MgLa2N2 (space group I4/mmm) by PET-OMAD-S (machine-learned potential) -> single-crystal elastic constant C44 19.87 GPa, isotropic Poisson ratio (VRH) 0.355, longitudinal sound speed in the polycrystalline material 4.535 km s⁻¹, speed of sound (shear waves, polycrystal) 2.147 km s⁻¹, Debye temperature from elastic wave velocities 268.0 K
CuHg2BSe4 (space group I-4) by MACE-MPA-0+D3(BJ) (machine-learned potential) -> single-crystal elastic constant C44 27.04 GPa, frequency of the highest optical mode at Γ in the computed cell 488.0 cm⁻¹, isotropic Poisson ratio (VRH) 0.378, longitudinal sound speed in the polycrystalline material 3.472 km s⁻¹, speed of sound (shear waves, polycrystal) 1.540 km s⁻¹, Debye temperature from elastic wave velocities 183.3 K
FeRuNi2Au4 (space group P4mm), 1 + 1 superlattice by r²SCAN (remark: doubtful: the cells may be in different spin or electronic states, so their differences needn't come from the stated change) -> net magnetic moment μ 0.79 μ_B/atom
CrRu2Ga2 (space group I4/mmm) by PBEsol+DMFT -> largest persistent d-electron local moment in the paramagnet 2.212 μB, largest instantaneous d-electron local moment 2.868 μB
Rh3Ir (space group I4/mmm) by LDA (VWN) -> average DOS within approximately ±0.4 eV of the Fermi level 1.247 states/eV per atom
TaNbGaC (space group Pc), 2/2 superlattice by GGA-PBEsol -> formation energy from the elements -0.60 eV per atom
LaAuInGa2 (space group Imm2) by PET-MAD-S 1.6 (machine-learned potential) -> Debye temperature from elastic wave velocities 222.1 K
BaSrRuNbO6 (space group R-3m), 2 + 2 superlattice by GGA-PBEsol -> average DOS within approximately ±0.4 eV of the Fermi level 0.331 states/eV per atom, electron spin polarization in an energy window around EF -38.78 %, largest single-site spin moment (m_max) 0.791 μB
BaCoRhAsP (space group C222), 1 + 1 superlattice by r²SCAN -> average DOS within approximately ±0.4 eV of the Fermi level 0.744 states/eV per atom
NbMoB4 (space group P6/mmm), 1/1 superlattice by PBEsol+DMFT -> largest persistent d-electron local moment in the paramagnet 0.142 μB, largest instantaneous d-electron local moment 1.742 μB, effective mass enhancement 1.093
BaMg2Co (space group Cmcm) by GGA-PBEsol -> formation energy from the elements 0.16 eV per atom
Ba2SrMgSe4 (space group P2/m) by GGA-PBEsol -> formation energy from the elements -1.77 eV per atom
Co2AsTe2, atomically thin sheet, parallel bilayer, Te-on-Te stacking by HISS+SOC -> average DOS within approximately ±0.2 eV of the Fermi level 0.149 states/eV per atom
GaAlO2 (space group R-3m) by rSCAN -> average DOS within approximately ±0.4 eV of the Fermi level 0.022 states/eV per atom
SnAt2, atomically thin sheet, 2L, parallel, top-layer At over bottom-layer Sn by LDA -> interlayer binding energy of the bilayer 0.136 J m⁻²
Sc2C3N6 (space group C2/m) by PET-OMAD-S (machine-learned potential) -> Debye temperature from elastic wave velocities 661.2 K
KAu2P (space group I-42d) by GGA-PBEsol -> electron effective mass 0.11 m₀
HfNbSi2C4 (space group Pm), 1/1 superlattice by HSE -> calculated band gap 0.00 eV
MnCoSi (space group Pnma) by PBEsol+DMFT -> largest persistent d-electron local moment in the paramagnet 2.529 μB, largest instantaneous d-electron local moment 2.951 μB
TaMoC2 (space group P-6m2), 3/3 superlattice by r²SCAN -> D_calc 11.41 g/cm³, average distance from each atom to its closest neighbor 2.213 Å, unit-cell parameter a 2.979 Å, c-axis length 17.09 Å, mean bond length at the Mo site for 6-fold coordination 2.208 Å, mean bond length at the Ta site for 6-fold coordination 2.258 Å
Mg3Cd3Se2Te4 (space group Cm) by r²SCAN -> formation energy from the elements -0.91 eV per atom
FeCo2Ni2 (space group P4/m), 1 + 1 superlattice by TASK -> average DOS within approximately ±0.4 eV of the Fermi level 0.804 states/eV per atom, electron spin polarization in an energy window around EF -69.53 %, largest single-site spin moment (m_max) 3.106 μB
LaAuAlGa2 (space group Imm2) by r²SCAN -> average DOS within approximately ±0.4 eV of the Fermi level 0.257 states/eV per atom
VPdPt (space group Pmmm), 1/1 superlattice by PET-MAD-S 1.6 (machine-learned potential) -> bulk modulus B0 204 GPa